Compound & Symmetry & System & Method & Remark & Result \\
\hline
orthorhombic Hf₀.₅Zr₀.₅O₂ (Pbcn, nonpolar) doped with 12.5 cation% Al and 6.25 anion% F & - & fully relaxed Hf₁₄Zr₁₄Al₄O₆₀F₄ supercell, one special quasi-random structure & r²SCAN & not checked against measurements; a more distorted form of the stress-free polar phase is lower & total energy difference with respect to the polar Pca2_1 polymorph -15.3 meV per formula unit \\
zincblende GaP & F-43m, cubic & carbon incorporated on the phosphorus sublattice & r²SCAN with HSE06 band edges & this method missed its lab check & most positive stable charge 0.00 e; lower limit of the stable charge states -1 e \\